First-principles data

1. Cs2Hg3Sn2 [I213]: r²SCAN ΔEf -0.24 eV atom⁻¹
2. BeB₂C₂ [P3m1]: r²SCAN net magnetic moment μ 0.00 Bohr magnetons per atom
3. RbCoO₂ [Ima2]: r²SCAN+U ΔEf -1.38 eV atom⁻¹
4. HfTi₂Nb₄P [Cmcm]: r²SCAN ΔEf -0.44 eV atom⁻¹
5. Cu₂ZnO₃ [F222], double counting: following, kelvin: 600: PBEsol+DMFT at 600 K, paramagnetic DMFT long-time local moment along one axis in the paramagnetic state, maximum over sites 0.8 Bohr magnetons, largest DMFT instantaneous on-site magnetic moment (z component) 0.94 Bohr magnetons
6. Na₂LiBe₃As₃ [R3m]: r²SCAN+rVV10 net magnetic moment μ 0.00 Bohr magnetons per atom
7. MoBr₆Cl₂ [P2₁/m]: r²SCAN mean atomic volume 32.7 Å3/atom
8. Sr4CrOsTc2O12 [P21]: r²SCAN mean atomic volume 12.1 Å3/atom
9. alpha-MnS: r²SCAN+rVV10 fit to orders, mean field T_N^MF (total-energy mapping) 320 K
10. CsGaO₂ [Fd3̄m]: the Bethe-Salpeter equation (on r²SCAN's bands) BSE binding energy of the lowest singlet exciton 0.483 eV, E(first bright exciton) − E(S1) 292 meV, total oscillator strength of the first bright excitonic transition 4.23 per nm³, oscillator strength f of the lowest-energy bright exciton, maximized over light polarization 4.2 per nm³
11. Cd₂Cr₂O₅ [C2/m]: r²SCAN+U mean atomic volume 11.7 Å3/atom
12. Li₈Ba₂Cd₉ [R3̄m]: r²SCAN mean atomic volume 23.7 Å3/atom
13. Rb₂OsO₄ [Amm2]: r²SCAN mean atomic volume 17.7 Å3/atom
14. LiFeCr₂O₈ [P4̄]: r²SCAN+U calculated minimum direct band gap 2.81 eV
15. Cs2LaBr5 [P21/m]: HSE06 calculated minimum direct band gap 5.44 eV
16. K8Cu2Mo3O16 [P1]: r²SCAN mean atomic volume 18.9 Å3/atom
17. K3OCl [Pnma]: GGA-PBE calculated energy gap 1.11 eV
18. Na₄MnOF₄ [P4/nmm]: r²SCAN max. atomic moment 4.14 Bohr magnetons, magnetization 0.00 T, energetic preference for ferromagnetism over the lowest-lying alternative ordering -69 meV per magnetic atom
19. NaLiS₂O₇ [P1]: G0W0 from r²SCAN calculated lowest direct G₀W₀ quasiparticle gap including SOC 9.66 eV, calculated Eg,dir − Eg (G0W0+SOC) 0.09 eV
20. AlF3 [Cmmm], compare: structure: RPBE against the same structure RPBE energy above the lower-energy polymorph in the attempt's report 23 meV/atom
21. SbAsO4 [P21/m]: HSE06 calculated minimum direct band gap 4.91 eV
22. SrLaLuO₄ [Pmc2₁]: r²SCAN+rVV10 ΔEf -3.60 eV atom⁻¹
23. LaTiO₃(OH) [Aem2]: r²SCAN+rVV10 ΔEf -3.03 eV atom⁻¹
24. W₅CoC₆ [P6̄2m]: r²SCAN density 14.31 g/cm3, formation energy with respect to competing phases 239 meV/atom, cohesive energy 7.43 eV atom⁻¹, electronic density of states at the Fermi level N(EF) 0.33 per eV per atom
25. NbV₂O₆ [Pmn2₁]: PBE+U density 4.89 g/cm3, electronic density of states at the Fermi level N(EF) 0.10 per eV per atom
26. EuAg4Al [P-6m2]: r²SCAN density 8.09 g/cm3, formation energy with respect to competing phases 45 meV/atom, cohesive energy 3.06 eV atom⁻¹, electronic density of states at the Fermi level N(EF) 0.46 per eV per atom
27. Li₂Ba₂MnO₄F₃ [P4̄2₁m]: r²SCAN max. atomic moment 1.48 Bohr magnetons, magnetization 0.00 T, energetic preference for ferromagnetism over the lowest-lying alternative ordering -1 meV per magnetic atom
28. TiFe₆Co₃ [Pmmm]: GGA-PBE mean atomic volume 11.8 Å3/atom
29. RbSrBi [P6̄2m]: r²SCAN+rVV10 net magnetic moment μ 0.00 Bohr magnetons per atom
30. BaMnGa [P4/nmm]: r²SCAN density 5.11 g/cm3, formation energy with respect to competing phases 39 meV/atom, cohesive energy 2.99 eV atom⁻¹, electronic density of states at the Fermi level N(EF) 0.38 per eV per atom
31. NaAgI₂ [R3̄m]: r²SCAN net magnetic moment μ 0.00 Bohr magnetons per atom
32. RbRh₂Sb₂ [I4/mmm]: r²SCAN bulk modulus B0 40 GPa